Computed values

amorphous InGaZnO$_4$ generated with a cooling rate of 3 K/ps, O atom (neighbours Ga at 1.87 Å (which has 5 O), Ga at 1.89 Å (4 O), Zn at 2.00 Å (4 O), In at 2.24 Å (6 O)), melt-quench model no. 8, without defects, 1 eV smearing, energy calibration from the experimental ZnO peak position by r²SCAN with half a core hole (remark: not checked against measurements; a learned potential made the glass) → σ$_{peak}$ (O K-edge absorption, 1st of 3 peaks) 1.33 Mb, oxygen K-edge photoabsorption cross section at peak 2 of 3 1.05 Mb, O K-edge absorption cross section at the 3rd of 3 peaks 0.63 Mb